Simulation summary

orthorhombic SrCeZn4 (Imm2, orthorhombic)
functional: r2SCAN meta-GGA
volume: 22.4 Å3/atom

tetragonal LaRu2Al2B (P4/mmm, tetragonal)
functional: r2SCAN meta-GGA
5d-projected local density of states at the Fermi level per eV per lanthanum atom: 0.55
4f-projected local density of states at the Fermi level per eV per lanthanum atom: 0.060
4d-projected local density of states at the Fermi level per eV per ruthenium atom: 0.34
3p-projected local density of states at the Fermi level per eV per aluminum atom: 0.20
2p-projected local density of states at the Fermi level per eV per boron atom: 0.056